Calculated properties

optB88-vdW run on BiLiMg (space group No. 129) finished: atomic volume = 23.8 Å3/atom
PBEsol run on Co3PdPt2 (space group No. 123), uniaxially strained by +1.6% along [110] finished: net magnetic moment μ = 1.11 μB/atom
Tersoff (force field) run on SiGe (space group Cm), -0.8% biaxial strain in the (001) plane finished: strain energy E_s = 1.718 meV per atom, direction-averaged in-plane stress σ_ip (positive for tension) = -1.638 GPa
MACE-MPA-0+D3(BJ) (machine-learned potential) run on ErO8V2Y (space group No. 82), +1.5% (001) biaxial strain finished: atomic volume = 12.2 Å3/atom